[r2SCAN, of the electrons alone, at long wavelengths] KNa2Li(SO4)2 (space group C2/c): n = 1.529, birefringence = 0.005
[r2SCAN, of the electrons alone, at long wavelengths] BiSbF6 (space group Pm): n = 1.738, birefringence = 0.079
[r2SCAN, of the electrons alone, at long wavelengths] trigonal K2Pb2Si2O7 (space group P-3m1): n = 1.838, birefringence = 0.176; vs observed: K2Pb2Si2O7 (phase not stated): refractive index 1.93 (at 589 nm, middle principal value)
[r2SCAN, of the electrons alone] tetragonal ordered ZnSe0.5S0.5 (space group P-4m2): n = 2.430, birefringence = 0.000
[r2SCAN, of the electrons alone, at long wavelengths] orthorhombic Ni2Sc2Se3 (space group Imm2): n = 3.513, birefringence = 0.143
[r2SCAN, of the electrons alone] alpha-NaFeO2-type KBiSe2: n = 2.855, birefringence = 0.918
[r2SCAN, of the electrons alone, at long wavelengths] anti-Ruddlesden-Popper Sr4Sb2O (space group I4/mmm): n = 2.675, birefringence = 0.089
[r2SCAN, of the electrons alone, at long wavelengths] tetragonal LuAlF6 (space group P4_2/mcm): n = 1.519, birefringence = 0.002
[r2SCAN, of the electrons alone, at long wavelengths] orthorhombic Ca2PF (space group Pmmn): n = 2.334, birefringence = 0.406
[r2SCAN, of the electrons alone, at long wavelengths] tetragonal scheelite BiVO4 (space group I41/a): n = 2.542, birefringence = 0.202; vs observed: BiVO4 (phase not stated): refractive index 2.45 (single crystal, at 670 nm, mean refractive index)
[r2SCAN, of the electrons alone, at long wavelengths] hexagonal LiSrIBr2 (space group P6_3/mmc): n = 1.760, birefringence = 0.033
[r2SCAN, of the electrons alone, at long wavelengths] monoclinic C2HN3 (space group Cc): n = 2.193, birefringence = 0.026
[r2SCAN, of the electrons alone, at long wavelengths] tetragonal PbLaO2Cl (space group I4mm): n = 2.082, birefringence = 0.099
[r2SCAN, of the electrons alone] cubic BiRhS (space group P2_13): n = 4.971, birefringence = 0.000
[r2SCAN, of the electrons alone, at long wavelengths] orthorhombic perovskite barium cerate (space group Pnma): n = 2.220, birefringence = 0.019
[r2SCAN, of the electrons alone, at long wavelengths] tetragonal strontium peroxide (space group I4/mmm): n = 1.761, birefringence = 0.083
[r2SCAN, of the electrons alone, at long wavelengths] cubic cesium zirconium iodide (space group Fm-3m): n = 1.981, birefringence = 0.000
[r2SCAN, of the electrons alone, at long wavelengths] HgVO3 (space group P-1): n = 2.373, birefringence = 0.454
[r2SCAN, of the electrons alone, at long wavelengths] orthorhombic PtSnS (space group Pca2_1): n = 4.120, birefringence = 0.094
[r2SCAN, of the electrons alone, at long wavelengths] tetragonal lithium tetrafluoroborate (space group I4_1/amd): n = 1.373, birefringence = 0.010
[PBEsol, of the electrons alone] orthorhombic TiGeO4 (space group P2_12_12): n = 2.490, birefringence = 0.121
[r2SCAN, of the electrons alone, at long wavelengths] hexagonal Ba2CaBr6 (space group P-62m): n = 1.896, birefringence = 0.035
[r2SCAN, of the electrons alone, at long wavelengths] orthorhombic ordered In0.5Ga0.5N (space group Pna2_1): n = 2.578, birefringence = 0.050
[r2SCAN, of the electrons alone] orthorhombic Ag2PbBr4 (space group Cmmm): n = 2.197, birefringence = 0.102
[r2SCAN, of the electrons alone, at long wavelengths] monoclinic LiSc(CN2)2 (space group C2/m): n = 2.031, birefringence = 0.769
[r2SCAN, of the electrons alone, at long wavelengths] NaAlSi3O8 (space group P-4): n = 1.496, birefringence = 0.008; vs observed: NaAlSi3O8 (albite, P-1): refractive index 1.529 (average refractive index), size of the birefringence 0.008 (single crystal, at 589 nm, maximum birefringence)
[r2SCAN, of the electrons alone, at long wavelengths] monoclinic SrAlSiN3 (space group Cc): n = 2.136, birefringence = 0.070
[r2SCAN, of the electrons alone, at long wavelengths] cubic Li2CuSb (space group F-43m): n = 3.828, birefringence = 0.000
[r2SCAN, of the electrons alone, at long wavelengths] RbNaTa2O6 (space group R3m): n = 2.179, birefringence = 0.025
[r2SCAN, of the electrons alone, at long wavelengths] orthorhombic lanthanum magnesium titanate (space group Pmma): n = 2.219, birefringence = 0.058
[r2SCAN, of the electrons alone, at long wavelengths] BaAl(BO3)F2 (space group P-62c): n = 1.634, birefringence = 0.038
[r2SCAN, of the electrons alone, at long wavelengths] ZnTa2O6 (space group P42/mnm): n = 2.258, birefringence = 0.079